DFT results

germanium dioxide (space group C2/c), temperature: 300
functional: Boltzmann equation in the hybrid HSE06
mean width of the phonons, as a share of their frequency, at 300 K by the Boltzmann equation in HSE06: 6.20 %
share of the lattice thermal conductivity that is tunnelling between modes at 300 K by the Boltzmann equation in HSE06: 54.00 %

KAgZnTe2 (space group Pnma), temperature: 300
functional: Boltzmann equation in the hybrid HSE06
mean width of the phonons, as a share of their frequency, at 300 K by the Boltzmann equation in HSE06: 9.06 %

FeCrO3 (space group R3c), temperature: 300
functional: Boltzmann equation in the hybrid HSE06
mean width of the phonons, as a share of their frequency, at 300 K by the Boltzmann equation in HSE06: 1.13 %
share of the lattice thermal conductivity that is tunnelling between modes at 300 K by the Boltzmann equation in HSE06: 1.59 %

Mg6Ni3Mn2O12 (space group C2), temperature: 300
functional: Boltzmann equation in the hybrid HSE06
mean width of the phonons, as a share of their frequency, at 300 K by the Boltzmann equation in HSE06: 1.58 %
share of the lattice thermal conductivity that is tunnelling between modes at 300 K by the Boltzmann equation in HSE06: 8.19 %

CrHfSbO6 (space group P-31c), temperature: 300
functional: Boltzmann equation in the hybrid HSE06
mean width of the phonons, as a share of their frequency, at 300 K by the Boltzmann equation in HSE06: 0.75 %
share of the lattice thermal conductivity that is tunnelling between modes at 300 K by the Boltzmann equation in HSE06: 1.43 %

ordered Sr0.5Ca0.5B6O4N4 (space group C2), temperature: 300
functional: Boltzmann equation in the hybrid HSE06
mean width of the phonons, as a share of their frequency, at 300 K by the Boltzmann equation in HSE06: 1.75 %
share of the lattice thermal conductivity that is tunnelling between modes at 300 K by the Boltzmann equation in HSE06: 7.50 %

tetragonal scheelite bismuth vanadate (space group I41/a), temperature: 300
functional: Boltzmann equation in the hybrid HSE06
mean width of the phonons, as a share of their frequency, at 300 K by the Boltzmann equation in HSE06: 22.90 %

triclinic perovskite bismuth nickelate, temperature: 300
functional: Boltzmann equation in the hybrid HSE06
mean width of the phonons, as a share of their frequency, at 300 K by the Boltzmann equation in HSE06: 3.56 %
share of the lattice thermal conductivity that is tunnelling between modes at 300 K by the Boltzmann equation in HSE06: 18.77 %

GeVO4 (space group I41md), temperature: 300
functional: Boltzmann equation in the hybrid HSE06
mean width of the phonons, as a share of their frequency, at 300 K by the Boltzmann equation in HSE06: 1.87 %

Cs2Te3 (space group Pnma)
functional: Boltzmann equation in the hybrid HSE06
mean width of the phonons, as a share of their frequency, at 300 K by the Boltzmann equation in HSE06: 7.22 %

MoF3 (space group R32), temperature: 300
functional: Boltzmann equation in the hybrid HSE06
mean width of the phonons, as a share of their frequency, at 300 K by the Boltzmann equation in HSE06: 2.00 %
share of the lattice thermal conductivity that is tunnelling between modes at 300 K by the Boltzmann equation in HSE06: 4.00 %

Ba2FeSbO6 (space group Fm-3m), temperature: 300
functional: Boltzmann equation in the hybrid HSE06
mean width of the phonons, as a share of their frequency, at 300 K by the Boltzmann equation in HSE06: 2.11 %
share of the lattice thermal conductivity that is tunnelling between modes at 300 K by the Boltzmann equation in HSE06: 6.25 %

Lu2Mn2O7 (space group Fd-3m), temperature: 300
functional: Boltzmann equation in the hybrid HSE06
mean width of the phonons, as a share of their frequency, at 300 K by the Boltzmann equation in HSE06: 3.11 %
share of the lattice thermal conductivity that is tunnelling between modes at 300 K by the Boltzmann equation in HSE06: 16.40 %

NiPd4O5 (space group P42/m), temperature: 300
functional: Boltzmann equation in the hybrid HSE06
mean width of the phonons, as a share of their frequency, at 300 K by the Boltzmann equation in HSE06: 0.41 %
share of the lattice thermal conductivity that is tunnelling between modes at 300 K by the Boltzmann equation in HSE06: 0.49 %

Cs2WO3(TeO3) (space group P213), temperature: 300
functional: Boltzmann equation in the hybrid HSE06
mean width of the phonons, as a share of their frequency, at 300 K by the Boltzmann equation in HSE06: 8.01 %

Cs2CuVTe3S (space group P-1), temperature: 300
functional: Boltzmann equation in the hybrid HSE06
mean width of the phonons, as a share of their frequency, at 300 K by the Boltzmann equation in HSE06: 9.11 %

copper aluminum oxide (space group Pna21)
functional: Boltzmann equation in the hybrid HSE06
mean width of the phonons, as a share of their frequency, at 300 K by the Boltzmann equation in HSE06: 21.73 %

Sr4Mn3O10 (space group Cmce), temperature: 300
functional: Boltzmann equation in the hybrid HSE06
mean width of the phonons, as a share of their frequency, at 300 K by the Boltzmann equation in HSE06: 3.82 %
share of the lattice thermal conductivity that is tunnelling between modes at 300 K by the Boltzmann equation in HSE06: 31.34 %

Nb2SiTe4 (space group P-1), temperature: 300
functional: Boltzmann equation in the hybrid HSE06+D3
remark: relaxed again to a volume 10% smaller than its try's
mean width of the phonons, as a share of their frequency, at 300 K by the Boltzmann equation in HSE06: 0.69 %
share of the lattice thermal conductivity that is tunnelling between modes at 300 K by the Boltzmann equation in HSE06: 0.68 %

ZnMn2TaON3 (space group Cm), temperature: 300
functional: Boltzmann equation in the hybrid HSE06
mean width of the phonons, as a share of their frequency, at 300 K by the Boltzmann equation in HSE06: 1.53 %
share of the lattice thermal conductivity that is tunnelling between modes at 300 K by the Boltzmann equation in HSE06: 1.15 %

LiVS2 (space group R3m), temperature: 300
functional: Boltzmann equation in the hybrid HSE06
mean width of the phonons, as a share of their frequency, at 300 K by the Boltzmann equation in HSE06: 2.29 %
share of the lattice thermal conductivity that is tunnelling between modes at 300 K by the Boltzmann equation in HSE06: 2.42 %

RaSrGe (space group Pnma), temperature: 300
functional: Boltzmann equation in the hybrid HSE06
mean width of the phonons, as a share of their frequency, at 300 K by the Boltzmann equation in HSE06: 2.61 %
share of the lattice thermal conductivity that is tunnelling between modes at 300 K by the Boltzmann equation in HSE06: 12.36 %

Mg3VO4 (space group P2/c), temperature: 300, grain: 20
functional: Boltzmann equation in the hybrid HSE06
mean width of the phonons, as a share of their frequency, at 300 K by the Boltzmann equation in HSE06: 0.73 %

SnAs2 (space group Pnma), temperature: 300
functional: Boltzmann equation in the hybrid HSE06
mean width of the phonons, as a share of their frequency, at 300 K by the Boltzmann equation in HSE06: 0.50 %
share of the lattice thermal conductivity that is tunnelling between modes at 300 K by the Boltzmann equation in HSE06: 0.82 %

MgMnO2 (space group R-3m), temperature: 300, grain: 20
functional: Boltzmann equation in the hybrid HSE06
mean width of the phonons, as a share of their frequency, at 300 K by the Boltzmann equation in HSE06: 2.57 %
share of the lattice thermal conductivity that is tunnelling between modes at 300 K by the Boltzmann equation in HSE06: 3.18 %

TlCl3 (space group Fddd), temperature: 300
functional: Boltzmann equation in the hybrid HSE06
mean width of the phonons, as a share of their frequency, at 300 K by the Boltzmann equation in HSE06: 9.34 %

potassium hexafluoronickelate(IV) (space group Fm-3m), temperature: 300
functional: Boltzmann equation in the hybrid HSE06
mean width of the phonons, as a share of their frequency, at 300 K by the Boltzmann equation in HSE06: 27.10 %

CuPd3O4 (space group Pmna), temperature: 300
functional: Boltzmann equation in the hybrid HSE06
mean width of the phonons, as a share of their frequency, at 300 K by the Boltzmann equation in HSE06: 0.40 %
share of the lattice thermal conductivity that is tunnelling between modes at 300 K by the Boltzmann equation in HSE06: 0.00 %

ZnTeO4 (space group Cmmm), temperature: 300
functional: Boltzmann equation in the hybrid HSE06
mean width of the phonons, as a share of their frequency, at 300 K by the Boltzmann equation in HSE06: 9.64 %

NaNi2O4 (space group P21/m), temperature: 300
functional: Boltzmann equation in the hybrid HSE06
mean width of the phonons, as a share of their frequency, at 300 K by the Boltzmann equation in HSE06: 1.16 %
share of the lattice thermal conductivity that is tunnelling between modes at 300 K by the Boltzmann equation in HSE06: 3.33 %

CsVO3 (space group Pbcm), temperature: 300
functional: Boltzmann equation in the hybrid HSE06
remark: relaxed again to an a axis 8% longer than its try's
mean width of the phonons, as a share of their frequency, at 300 K by the Boltzmann equation in HSE06: 52.26 %

CuSi2O5 (space group Pnma), temperature: 300
functional: Boltzmann equation in the hybrid HSE06
mean width of the phonons, as a share of their frequency, at 300 K by the Boltzmann equation in HSE06: 3.09 %
share of the lattice thermal conductivity that is tunnelling between modes at 300 K by the Boltzmann equation in HSE06: 15.53 %